First-principles data

| Compound | System | Theory | Remark | NH2-radical binding energy (bound if >0), q = +1 before and after binding [eV] | Binding energy (positive if bound) relative to a free NH2 radical (Fermi level at the VBM of 4H-SiC) [eV] | Binding energy (positive if bound) relative to a free NH2 radical (Fermi level at mid-gap of 4H-SiC) [eV] |
|---|---|---|---|---|---|---|
| C dangling bond (backed by three Si, a C adatom over a second-layer C) with added NH2 near the interface of SiO2 on the polar faces of 4H-SiC | 0.4 Å deep in amorphous SiO2 measured from interface 1, SiO2 on the (0001) Si face of 4H-SiC | HISS | one site in one model; the site was built around H, so may be tight; a lower structure may be missing; the passivant also bonds to other atoms; the defect moves or rebonds away from this site; not checked against measurements | 3.08 | 4.44 | 3.08 |